Calculated properties

YAu2Ga [P63/mmc] was studied in DFT (r2SCAN), where its permittivity at 633 nm (ε1) equals -2.3 and its permittivity at 633 nm (ε2) equals 9.9.
Ni2Rh intermetallic [#63] was studied in DFT (r2SCAN), where its permittivity at 633 nm (ε1) equals -16 and its permittivity at 633 nm (ε2) equals 30.
Within DFT (r2SCAN), Mg8InGa2 intermetallic [#2] is found to have a permittivity at 633 nm (ε1) of -35 and a permittivity at 633 nm (ε2) of 20.
LaNiGe3 (lanthanum nickel germanide) [#65] was studied in DFT (r2SCAN), where its permittivity at 633 nm (ε1) equals 2.3 and its permittivity at 633 nm (ε2) equals 20.
Within DFT (r2SCAN), PrCu2Ge2 (praseodymium copper germanide) [#139] is found to have a permittivity at 633 nm (ε1) of -0.53 and a permittivity at 633 nm (ε2) of 17.
Within DFT (r2SCAN), CaFeRuB2 (calcium iron ruthenium boride) [#119] is found to have a permittivity at 633 nm (ε1) of 2.2 and a permittivity at 633 nm (ε2) of 11.
Within DFT (r2SCAN), CaPdAl intermetallic [#62] is found to have a permittivity at 633 nm (ε1) of -8.7 and a permittivity at 633 nm (ε2) of 13.
Mg6Cu2Ag intermetallic [#71] was studied in DFT (r2SCAN), where its permittivity at 633 nm (ε1) equals -25 and its permittivity at 633 nm (ε2) equals 13.
YCu2AgP2 [P-3m1] was studied in DFT (r2SCAN), where its permittivity at 633 nm (ε1) equals 6.4 and its permittivity at 633 nm (ε2) equals 20.
Li2Ni12P7 [P-6] was studied in DFT (r2SCAN), where its permittivity at 633 nm (ε1) equals -2.3 and its permittivity at 633 nm (ε2) equals 18.
Within DFT (r2SCAN), BaMgSn3 intermetallic [#107] is found to have a permittivity at 633 nm (ε1) of 2.3 and a permittivity at 633 nm (ε2) of 18.
Within DFT (r2SCAN), BaNi9P5 [P63/mmc] is found to have a permittivity at 633 nm (ε1) of 1.4 and a permittivity at 633 nm (ε2) of 20.
Within DFT (r2SCAN), Tm2Ni3Si5 (thulium nickel silicide) [#72] is found to have a permittivity at 633 nm (ε1) of 3.9 and a permittivity at 633 nm (ε2) of 17.
PbLa3I3 (lead lanthanum iodide) [#214] was studied in r2SCAN+rVV10, where its permittivity at 633 nm (ε1) equals 4.9 and its permittivity at 633 nm (ε2) equals 4.8.
Cu3Ag intermetallic [#12] was studied in DFT (r2SCAN), where its permittivity at 633 nm (ε1) equals -11 and its permittivity at 633 nm (ε2) equals 6.8.
Sr2MgPd3Sn4 [P-4m2] was studied in DFT (r2SCAN), where its permittivity at 633 nm (ε1) equals -9.0 and its permittivity at 633 nm (ε2) equals 8.5.
Within DFT (r2SCAN), ZrNb2C3 [Immm] is found to have a permittivity at 633 nm (ε1) of 0.46 and a permittivity at 633 nm (ε2) of 7.9.
ZrVRu2 intermetallic [#225] was studied in DFT (r2SCAN), where its permittivity at 633 nm (ε1) equals 12 and its permittivity at 633 nm (ε2) equals 36.
La2Au3Zn [Fmmm] was studied in DFT (r2SCAN), where its permittivity at 633 nm (ε1) equals -11 and its permittivity at 633 nm (ε2) equals 8.8.
Within r2SCAN+rVV10, Co2S3Se [#164] is found to have a permittivity at 633 nm (ε1) of 2.6 and a permittivity at 633 nm (ε2) of 17.
Within DFT (r2SCAN), SrAgIn2 [R-3m] is found to have a permittivity at 633 nm (ε1) of -2.6 and a permittivity at 633 nm (ε2) of 8.5.
Ga3Al intermetallic [#139] was studied in DFT (r2SCAN), where its permittivity at 633 nm (ε1) equals -64 and its permittivity at 633 nm (ε2) equals 18.
Within DFT (r2SCAN), Pd3CuZn2 intermetallic [#65] is found to have a permittivity at 633 nm (ε1) of -7.7 and a permittivity at 633 nm (ε2) of 16.
TiMnFe2 [P4/mmm] was studied in DFT (r2SCAN), where its permittivity at 633 nm (ε1) equals 4.0 and its permittivity at 633 nm (ε2) equals 25.